At the PBE level, HfZr3O8 [I-42m] shows an a of 5.111 Å and a c-axis lattice parameter of 10.54 Å.